AlZrSbO6 in P4_2nm, #102, p-type carriers
functional: HSE06 + SOC
maximum PF/τ at 300 K: 5.3 ×10¹⁰ W/(m K² s)
maximum PF/τ at 600 K: 14 ×10¹⁰ W/(m K² s)
maximum PF/τ at 900 K: 23 ×10¹⁰ W/(m K² s)

CdSnAsP in Cc, #9, at 300 K
functional: r2SCAN+rVV10
phonon frequency at 50% of cumulative κ_lat (grain size 100 nm): 46 cm⁻¹
phonon frequency at 90% of cumulative κ_lat (grain size 100 nm): 111 cm⁻¹